First-principles data

r²SCAN run on BaScMg4 (F-43m) finished: cell volume per atom = 28.0 Å3/atom
r²SCAN run on AmGeO (R-3m) finished: cell volume per atom = 18.8 Å3/atom
r²SCAN+rVV10 run on KNaBeI4 (P2_1/m) finished: cell volume per atom = 35.5 Å3/atom
r²SCAN run on Sr3Ce2ThN6 (C2/m) finished: cell volume per atom = 17.5 Å3/atom
r²SCAN run on Y3RuGa3Sn2 (P-62m) finished: cell volume per atom = 21.9 Å3/atom
r²SCAN+U+rVV10 run on Rb3Mn2Br4Cl3 (Immm) finished: cell volume per atom = 30.0 Å3/atom
r²SCAN run on AuGaSn (P-1) finished: cell volume per atom = 21.7 Å3/atom
r²SCAN+rVV10 run on Bi5Sb7 (Cm) finished: cell volume per atom = 32.8 Å3/atom
r²SCAN run on Fe7Ir (P4/mmm) finished: cell volume per atom = 12.2 Å3/atom
r²SCAN run on Ba4Hg3In (I4/mmm) finished: cell volume per atom = 36.9 Å3/atom
r²SCAN run on VAl2 (I4_1/amd) finished: cell volume per atom = 14.4 Å3/atom
r²SCAN+rVV10 run on TlYHgS3 (Cmcm) finished: cell volume per atom = 26.0 Å3/atom